Simulation summary

NaBiO2 in C2/c was studied in DFT-r2SCAN, where its B0 equals 47 GPa.